DFT results

Formula, Symmetry, Case, Method, Remark, Result
clean Ge(001)-(2×1), -, "reaction Si (second layer) + Ge (top layer) → Si (top layer) + Ge (second layer) (direct exchange between the top two layers; the two bonded atoms swap places directly, with no adatom or vacancy to help), 2.56 nm² simulation cell", HSE06-D3(BJ)//r²SCAN+rVV10, not checked against measurements, "reaction energy 0.30 eV; reaction energy (to the product, at the best site found) 0.17 eV"
bare TiN(100), -, "reaction HfCl4 → HfCl3* + Cl* at a full inhibitor layer of butanal (bound by butanal → C4H7O* + ½ H2; 5.6 per nm²), less one molecule per cell,, 1.78 nm² cell", rev-vdW-DF2//r²SCAN+rVV10, not checked against measurements; other bonds change too, reaction energy (from the separated reactants to the adsorbed products) -1.38 eV
gaseous NbF4, -, name: niobium tetrafluoride, binary-encounter-Bethe (BEB) theory on Hartree-Fock orbitals with an ωB97M-V threshold, not checked against measurements; Hartree-Fock's electronic state may differ from DFT's, total electron-impact ionization cross section at 10 eV 0.0465 Å²; total electron-impact ionization cross section at 12 eV 0.152 Å²; total electron-impact ionization cross section at 15 eV 0.293 Å²; total electron-impact ionization cross section at 20 eV 0.782 Å²; total electron-impact ionization cross section at 30 eV 2.94 Å²; total electron-impact ionization cross section at 50 eV 5.33 Å²
aluminum at the coincidence-lattice interface between the (111) face of Cu and the (110) face of Mo, -, "solute coverage 1 atom per 1.11 nm², 10:8 coincidence cell, 5.3° rotation, Mo strained 0.3% and -1.7%", r²SCAN, "this method missed its lab check; an idealized interface, with no sites tried inside the Mo; the conductor would break within itself first", Rice-Wang change in the work of separation per solute atom (negative if embrittling) (solute on the Cu fracture surface) 0.05 eV; change in the work of separation per area (solute on the Cu fracture surface) 0.01 J/m²
Cu, Fm3̄m, hydrostatic tensile loading, r²SCAN, -, volume change (at 0.8% mean linear strain) 2.4 %; volume change (at 2% mean linear strain) 6.1 %; volume change (at 4% mean linear strain) 12.5 %; volume change (at 6% mean linear strain) 19.1 %; volume change (at 8% mean linear strain) 26.0 %; volume change (at 10% mean linear strain) 33.1 %
reaction Co(CH2CHCH2)(CO)3* → Co(CH2CHCH2)(CO)2* + CO* on Co/Si-terminated CoSi(100) precovered with 3.8 CO per nm², -, periodic surface cell of 1.56 square nanometres, harmonic transition-state theory on optB88-vdW//rev-vdW-DF2, "the same calculation in rev-vdW-DF2 missed its lab check on clean surfaces' barriers; an adsorbed state may be short-lived; the barrier may be too high, as the path starts above the reactants' lowest state; an earlier saddle may be higher", "log10 of the backward rate constant in s⁻¹ (300 °C, per site at unit coverages) -6.6"
gaseous SnH2(NMe2)2, -, name: bis(dimethylamido)dihydridotin, ωB97M-V//ωB97X-D3(BJ), the ion is at best metastable, Sn 5p share of the extra electron's orbital in the relaxed anion 39 %; H 1s share of the extra electron's orbital in the relaxed anion 19 %; N 2p share of the extra electron's orbital in the relaxed anion 19 %; Sn 5s share of the extra electron's orbital in the relaxed anion 15 %; share of the extra electron's orbital in the relaxed anion that lies outside the free atoms' occupied shells 5 %; root-mean-square radius of the extra electron's orbital in the relaxed anion 2.3 Å
Al₂Cu, I4/mcm, "vacancy-assisted zirconium migration, replacing aluminum, with an aluminum-site vacancy as its partner", optB86b-vdW on r²SCAN geometries, the same calculation in r2SCAN missed its lab check; an upper bound, activation energy of diffusion at a fixed vacancy concentration 0.65 eV